{"compound": "Ge(100)-(2×1), with one H on each dimer atom", "system": "surface Ge atom (bonded to 3 Ge, and to Zr of the adsorbate; 0.3 Å above the adsorbate-free surface's top heavy atom) beside the adsorbed product of the step Ge-H* + ZrCp(NMe2)3 → Ge-Zr(C5H5)(NMe2)2* + HNMe2, coverage 0.78 per nm²", "method": "r2SCAN+rVV10", "remark": "the product may have lower forms", "minimum Ge–Ge bond length [angstrom]": 2.49, "upper end of the Ge–Ge bond-length range [angstrom]": 2.52, "Ge–Zr bond length to the adsorbate [angstrom]": 2.86}